- SiO₂/Si(001) interface, Si dangling bond (backed by three Si, a model of the Pb1 centre) with N in place of the Si (charge 0; 1.2 Å into the Si from the interface; nearest its centre are N at 0.0 Å, Si at 1.8 Å and Si at 1.8 Å) in a stack: PBEsol on HSE06 geometries (remark: atoms' shifts narrowly missed their lab check; one small model of the interface) defect-induced Si 2p XPS binding energy shift in the initial-state approximation for the one atom of the lower-valued of 2 types located 1.8 Å from the center of the defect 0.34 eV, change in Si 2p binding energy on introducing the defect (initial-state model, 2-atom average for the higher-valued of 2 kinds of site 1.8 Å from the defect centre) 0.82 eV, defect-induced ΔEB(O 1s) (initial state, averaged over 2 atoms 2.8 Å from the defect center) -0.04 eV, change in initial-state O 1s binding energy caused by the defect at one atom 3.0 Å from its centre -0.10 eV, change in initial-state Si 2p binding energy caused by the defect at one atom 3.2 Å from its centre -0.15 eV, change in initial-state Si 2p binding energy caused by the defect at one atom 3.3 Å from its centre -0.13 eV